Calculated properties

M-type GdTaO4 (C2/c), (110) surface, 9.6 Å film
functional: HSE06
CBM depth below vacuum: 1.09 eV